According to vdW-DF2, AlBNP [R3m] (strained +3% in shear between [1-100] and [0001]) has an energy relative to the unstrained cell of 3.032 meV/atom and a shear stress of 2.600 GPa.
At the MACE-MPA-0 (machine-learned potential) level, β-trilithium antimonide ([111] axis strained uniaxially by -2.25%) shows an energy relative to the unstrained cell of 2.852 meV/atom and a uniaxial stress, positive in tension of -2.364 GPa.
According to GFN1-xTB (tight binding), boron nitride [P-6m2] (-3% (0001) biaxial strain, out-of-plane dimension fixed) has an energy relative to the unstrained cell of 61.33 meV/atom and a mean in-plane stress, positive in tension of -38.21 GPa.
According to PBEsol, ordered Si$_{0.5}$Sn$_{0.5}$ [P6$_{3}$mc] (+2.25% (0001) biaxial strain, out-of-plane dimension fixed) has an energy relative to the unstrained cell of 12.16 meV/atom and a mean in-plane stress, positive in tension of 3.086 GPa.
At the GFN1-xTB (tight binding) level, GaAlP2 [P3m1] (-2% uniaxial strain along [0001]) shows an energy relative to the unstrained cell of 3.653 meV/atom and a uniaxial stress, positive in tension of -2.650 GPa.
At the PET-MAD-S 1.6 (machine-learned potential) level, L11 PtCu [R-3m] (+3% biaxial strain in the (0001) plane) shows an energy relative to the unstrained cell of 23.68 meV/atom and a mean in-plane stress, positive in tension of 8.920 GPa.
At the non-SCC DFTB (tight binding) level, rutile-type silicon dioxide ([110] axis strained uniaxially by +2%) shows an energy relative to the unstrained cell of 5.565 meV/atom and a uniaxial stress, positive in tension of 11.61 GPa.
At the CHGNet 0.3.0 (machine-learned potential) level, fcc lanthanum metal (under biaxial strain of +2% in the (001) plane) shows an energy relative to the unstrained cell of -1.471 meV/atom and a mean in-plane stress, positive in tension of -0.343 GPa.
At the PET-MAD-S 1.6 (machine-learned potential) level, rocksaline MgMoN$_{2}$ (under biaxial strain of -1% in the (0001) plane) shows an energy relative to the unstrained cell of 3.910 meV/atom and a mean in-plane stress, positive in tension of -6.620 GPa.
At the PET-OMat-S (machine-learned potential) level, marcasite-type iron diselenide ([001] axis strained uniaxially by +2%) shows an energy relative to the unstrained cell of 4.288 meV/atom and a uniaxial stress, positive in tension of 4.076 GPa.
According to EDIP (force field), 3C-carborundum (+4.5% (110) biaxial strain, out-of-plane dimension fixed) has an energy relative to the unstrained cell of 71.91 meV/atom and a mean in-plane stress, positive in tension of 23.40 GPa.
At the PET-OMat-S (machine-learned potential) level, cubic zinc(II) sulfide ([001] axis strained uniaxially by -3%) shows an energy relative to the unstrained cell of 3.044 meV/atom and a uniaxial stress, positive in tension of -1.610 GPa.
According to PBE+D3(BJ), rock-salt magnesia (under biaxial strain of -0.5% in the (001) plane) has an energy relative to the unstrained cell of 0.496 meV/atom and a mean in-plane stress, positive in tension of -1.821 GPa.
According to Stillinger-Weber (force field), Zn2SSe [P-4m2] (-3% biaxial strain in the (001) plane, other dimensions held) has an energy relative to the unstrained cell of 23.88 meV/atom and a mean in-plane stress, positive in tension of -6.652 GPa.
According to PET-OMat-S (machine-learned potential), face-centered cubic palladium (under biaxial strain of -1% in the (001) plane) has an energy relative to the unstrained cell of 0.824 meV/atom and a mean in-plane stress, positive in tension of -0.876 GPa.
At the PBEsol level, Pt$_{2}$Al$_{3}$ intermetallic [P-3m1] (under biaxial strain of -1.5% in the (0001) plane) shows an energy relative to the unstrained cell of 6.789 meV/atom and a mean in-plane stress, positive in tension of -4.422 GPa.
At the PW91 level, InAlO$_{3}$ (indium aluminum oxide) [R3m] (+2.4% (0001) biaxial strain, out-of-plane dimension fixed) shows an energy relative to the unstrained cell of 15.76 meV/atom and a mean in-plane stress, positive in tension of 8.726 GPa.
At the vdW-DF-cx level, zinc-blende indium(III) phosphide (under biaxial strain of -2% in the (110) plane) shows an energy relative to the unstrained cell of 8.165 meV/atom and a mean in-plane stress, positive in tension of -2.524 GPa.
According to GFN1-xTB (tight binding), cubic aluminium arsenide (under biaxial strain of -2% in the (111) plane) has an energy relative to the unstrained cell of 7.516 meV/atom and a mean in-plane stress, positive in tension of -2.832 GPa.
At the r²SCAN level, cubic sodium tetraselenoantimonate (+1.5% (001) biaxial strain, out-of-plane dimension fixed) shows an energy relative to the unstrained cell of 2.081 meV/atom and a mean in-plane stress, positive in tension of 0.752 GPa.
According to PET-OMat-S (machine-learned potential), gamma-molybdenum monocarbide [P-6m2] ([11-20] axis strained uniaxially by -0.75%) has an energy relative to the unstrained cell of 1.133 meV/atom and a uniaxial stress, positive in tension of -4.421 GPa.
According to RPBE, cadmium diarsenide [I4$_{1}$22] (under biaxial strain of -2.4% in the (001) plane) has an energy relative to the unstrained cell of 6.265 meV/atom and a mean in-plane stress, positive in tension of -1.204 GPa.
According to PBEsol, clausthalite (lead(II) selenide) ([001] axis strained uniaxially by +2.4%) has an energy relative to the unstrained cell of 6.192 meV/atom and a uniaxial stress, positive in tension of 2.801 GPa.
According to PBE, ScAl$_{2}$N$_{3}$ (scandium aluminum nitride) [P3m1] ([0001] axis strained uniaxially by +1%) has an energy relative to the unstrained cell of 1.209 meV/atom and a uniaxial stress, positive in tension of 3.243 GPa.